Compound  Symmetry  System  Functional  Average surface energy of the two slab faces [J m-2]  Mean surface stress (f$_{xx}$ + f$_{yy}$)/2 (tension positive) [N/m]
Ti$_3$SiC(010)  No. 63  2 Si termination above 2 Ti and, on the other side, 2 Ti termination above Ti  r²SCAN  2.57  0.7
ZnMn$_2$Se$_4$(110)  No. 227  a half-occupied layer of Se termination above Mn and, on the other side, a half-occupied layer of Se termination above ZnMnSe$_2$  r²SCAN  0.62  0.0
AgCuZnGeTe$_4$(001)  No. 82  a half-occupied layer of Te termination above AgCu and, on the other side, a half-occupied layer of Te termination above ZnGe  r2SCAN+rVV10  0.64  0.4
Mo$_5$B$_2$P(110)  No. 140  Mo$_2$P$_2$ termination above 2 Mo and, on the other side, 2 Mo termination above B  r²SCAN  2.84  4.5